First-principles data

With r²SCAN+U, we obtain for YCu3Pt4O12 (space group Im-3) a field gradient's asymmetry (O) of 0.97, a quadrupole coupling size (O) of 7.99 MHz and a highest NQR line (O) of 2.12 MHz. Calculations on Au2HfZn8 (space group Immm) with r²SCAN yield an interband ε2 (0.5 eV) of 60, an interband ε2 (0.75 eV) of 50, an interband ε2 (1 eV) of 53, an interband ε2 (1.25 eV) of 45, an interband ε2 (1.5 eV) of 38 and an interband ε2 (2 eV) of 28. Calculations on Au2BiPd (space group P4/mmm) with r²SCAN yield a computed band gap with spin-orbit coupling of 0.00 eV. Calculations on Sr2AgAl7 (space group P-4m2) with r²SCAN yield an electrons per atom (filled shells, Ag 4d) of 9.8, a band centre from the Fermi level (filled shells, Ag 4d) of -5.36 eV, an electrons per atom (filled shells, Al 3p) of 2.4 and a band centre from the Fermi level (filled shells, Al 3p) of -2.81 eV.